Calculated properties

- MnSbTe, neutral Mn vacancy in a sheet, 36-atom cell, from the pure elements: hybrid DFT (HSE06) (remark: doubtful: it includes the strain energy of another functional's geometry) defect formation enthalpy ΔHf 5.17 eV
- ordered Ta₀.₇₅Nb₀.₂₅Se₂ (#160): r2SCAN+D3(BJ) crystallographic density Dx 7.922 g/cm^3, mean nearest-neighbour distance 2.588 Å, unit cell dimension a 6.913 Å, length of lattice vector c 19.26 Å, Ta–neighbour distance averaged over the 6 closest atoms 2.594 Å, Nb–neighbour distance averaged over the 6 closest atoms 2.600 Å
- Sc₃MnS₆ (#146), Pb dopant on a Sc site (site 1 of 3), 1/9 substitution: DFT (r2SCAN) DOS near EF (about ±0.4 eV) 0.249 states/eV per atom, spin polarization near the Fermi level 83.00 %, total spin moment per cell 11.03 μ_B, maximum atom-resolved spin moment 4.103 μ_B
- ordered In₀.₂Ga₀.₈P₀.₈As₀.₂ (#160), (112̄0) surface, slab thickness = 3.9 Å: hybrid DFT (HSE06) theoretical bandgap energy 2.53 eV
- PdAg₂GaF₆ (#2), neutral Pd antisite on the Ag site, 30 atoms per supercell, pure elements as reference: DFT-PBEsol defect formation enthalpy ΔHf 1.11 eV
- Mg3AuAg2 (P-3m1): r2SCAN+SOC DOS near EF (about ±0.4 eV) 0.258 states/eV per atom
- Y₂Pd₄Sn (#166): PET-OMat-S (machine-learned potential) wavenumber of the lowest-lying optical phonon at the Brillouin zone centre (negative if imaginary) 65.20 cm-1
- YRh4B4 (P42/nmc), N substituting for B, 1 in 16: DFT (r2SCAN) DOS near EF (about ±0.4 eV) 0.365 states/eV per atom
- MnFeAl₂ (#119), (100) surface, slab thickness = 5.4 Å: DFT (LDA) DOS near EF (about ±0.2 eV) 0.769 states/eV per atom, spin polarization near the Fermi level -29.90 %, maximum atom-resolved spin moment 3.161 μ_B
- Mg4Te3S (Cm): DFT-PBEsol longitudinal acoustic velocity (polycrystalline average) 3.961 km s⁻¹, transverse acoustic velocity vT in polycrystalline form 1.853 km s⁻¹, elastic-constant Debye temperature TD 199.3 K
- CaPt₂ (#194), neutral B in an interstitial position, calculated in a cell of 36 atoms: DFT (r2SCAN) largest atomic shift in the host crystal 0.354 Å
- orthorhombic SiAs2 (Pbam), sheet, 3 layers: rVV10 ionization energy 5.02 eV
- Rb₂CuAgHfTe₄ (#21): DFT-PBEsol bulk modulus B0 23 GPa
- La₂Sn₂O₇ (#227), Na dopant on a Sn site, 1/8 substitution: DFT (r2SCAN) ΔE_sub 7.49 eV
- Ga₄N₂PSb (#38): DFT (r2SCAN) atomic volume 17.2 A^3/atom
- MoPd12 (Im-3), (001) surface, 7.3 Å film: DFT (r2SCAN) DOS near EF (about ±0.2 eV) 0.981 states/eV per atom
- InSb₂Se, neutral In vacancy in a sheet, calculated in a cell of 36 atoms: TM DOS near EF (about ±0.4 eV) 0.365 states/eV per atom
- Rh₂AuIn (#123), neutral Au vacancy, 32 atoms per supercell, pure elements as reference: DFT-PBEsol defect formation enthalpy ΔHf 1.96 eV
- La₂Ni₂Au (#65): hybrid DFT (HSE06) (remark: doubtful: it includes the strain energy of another functional's geometry) E_f -0.52 eV atom⁻¹
- Ta₂NbWC₂ (#156), (112̄0) surface, slab thickness = 9.3 Å: DFT (r2SCAN) DOS near EF (about ±0.2 eV) 0.605 states/eV per atom
- rock-salt SrO, vanadium dopant on a Sr site, 1/16 substitution: hybrid DFT (HSE06) (remark: doubtful) theoretical largest eigenvalue gap in the neighborhood of the Fermi level 2.622 eV [measured: undoped SrO (Fm-3m): band gap = 5.8 eV]
- YScCu₂Ga₂ (#164), Ta dopant on a Sc site, 1/6 substitution: r2SCAN+SOC (remark: doubtful: it includes the strain energy of another functional's geometry) ΔE_sub 1.48 eV
- CuSbSe (#62): DFT (r2SCAN) atomic volume 24.8 A^3/atom
- AuSnSb (#156), neutral Au vacancy, calculated in a cell of 27 atoms: TM DOS near EF (about ±0.4 eV) 0.533 states/eV per atom
- LaY₁₄Zr (#123), neutral La antisite on the Y site (site 4 of 5), calculated in a cell of 32 atoms: DFT (r2SCAN) average outward displacement of the defect's nearest neighbors 0.012 Å, largest atomic shift in the host crystal 0.024 Å
- Sc₂CoAl₄Ge₂ (#139), (100) surface, slab thickness = 6.0 Å: HISS DOS near EF (about ±0.2 eV) 0.331 states/eV per atom
- NaSbS₂, film, in (001) orientation,, thickness ≈ 11 Å, Tl substituted for the outermost Na: GW (G0W0 from r2SCAN) theoretical bandgap energy 1.18 eV
- Ru4Co (R-3m), (10-11) surface, 9.1 Å film: DFT (r2SCAN) magnetic moment per atom 0.60 μB/atom
- LaRu₂Ga₃ (#191), Si dopant on a Ga site, 1/18 substitution: r2SCAN+SOC DOS near EF (about ±0.4 eV) 0.742 states/eV per atom
- SrV₃O₇ (#59): DD-r2SCANH theoretical largest eigenvalue gap in the neighborhood of the Fermi level 4.454 eV, theoretical E_gap (HOMO-LUMO) 4.454 eV, maximum atom-resolved spin moment 1.041 μ_B
- Ti₃AuC (#221), neutral Ti vacancy, 40 atoms per supercell, pure elements as reference: DFT-PBEsol (remark: doubtful) defect formation enthalpy ΔHf 4.04 eV
- BeCd₂SeTe₂ (#119), (100) surface, slab thickness = 10.6 Å: MS0 ionization energy 5.24 eV